Computed values

| crystal | space group | system | theory | remark | result | observed |
|---|---|---|---|---|---|---|
| SrMnNiAs₂ | I4̄m2, No. 119 | (100) facet, film thickness 8.0 Å | r2SCAN | - | density of states within about 0.2 eV of the Fermi energy 0.508 states/eV per atom; spin polarization around the Fermi energy 45.70 %; highest spin magnetic moment among all atomic sites 3.639 Bohr magnetons | - |
| Hf₃PTe₃ | P2₁/m, No. 11 | - | r2SCAN | - | average volume per atom 25.0 Å³ per atom | - |
| Fe₄IrAl₅ | P4/mmm, No. 123 | (110) facet, film thickness 8.2 Å | PBEsol | - | net magnetization 0.55 μB/atom | - |
| Nb₂RuAl₃ | P6₃/mmc, No. 194 | - | PET-MAD-S 1.6 (machine-learned potential) | - | Voigt–Reuss–Hill shear modulus 87.79 GPa; modulus of elasticity (Hill average) 225.0 GPa; single-crystal elastic constant C11 267.6 GPa; single-crystal elastic constant C12 104.6 GPa; single-crystal elastic constant C13 131.6 GPa; single-crystal elastic constant C33 276.9 GPa | - |
| CaAl2O4 | P21/m | (010) surface, 3.8 Å film | HSEsol | - | electron affinity χ 1.26 eV | - |
| VMo | P4/nmm, No. 129 | - | HSE06 | doubtful: it includes the strain energy of another functional's geometry | formation energy -0.11 eV/atom | - |
| Hf₄NbC₅ | R3̄m, No. 166 | - | PBEsol | - | density of states within about 0.4 eV of the Fermi energy 0.215 states/eV per atom | - |
| SrCaBi6 | P4/mmm | - | HSE06 | - | density of states within about 0.4 eV of the Fermi energy 0.467 states/eV per atom | - |
| BaPdN | P4₂/mmc, No. 131 | substitutional Cl impurity at the N site (Cl_{N}), 1/8 substitution | PBEsol | - | substitution energy E_sub -0.75 eV | - |
| Ga4P3As | R3m | - | HSE06 | - | theoretical largest gap near EF 2.025 eV; theoretical electronic gap between occupied and empty levels 2.025 eV | GaP0.75As0.25 (alloy, F-43m): band gap 2.12 eV (300 K, indirect, single-crystal epitaxial film, optical measurement) |
| SnGe3Si | Cm | neutral Ge vacancy (next to 3 Si and 1 Sn), 30-atom cell, from the pure elements | vdW-DF-cx | doubtful: it includes the strain energy of another functional's geometry | defect formation energy 0.86 eV | - |
| TiNbRu2 | P4/mmm | V substituting for Nb, 1 in 8 | HISS | doubtful: the cells may differ in a second way, such as a distortion that only some of them made, so their differences needn't come from the stated change | density of states within about 0.4 eV of the Fermi energy 0.402 states/eV per atom | - |
| HfPdAgAl | F4̄3m, No. 216 | (110) facet, film thickness 11.4 Å | optB86b-vdW | doubtful: it includes the strain energy of another functional's geometry | surface energy per unit area 1.65 J/m² | - |
| Ca₃MgO₄ | P4/mmm, No. 123 | - | r2SCAN+SOC | - | theoretical largest gap near EF 4.341 eV; theoretical electronic gap between occupied and empty levels 4.341 eV | - |
| shcherbinaite (V₂O₅) | - | substitutional Mg impurity at the vanadium site (Mg_{V}), 1/8 substitution | r2SCAN+rVV10 | doubtful: this method may have relaxed the cell to another structure than the given one | total magnetization of the cell 1 Bohr magnetons; highest spin magnetic moment among all atomic sites 0.450 Bohr magnetons | - |
| Ta₃Ti₂V₂C₇ | R3̄m, No. 166 | - | LDA | - | density of states within about 0.4 eV of the Fermi energy 0.367 states/eV per atom | - |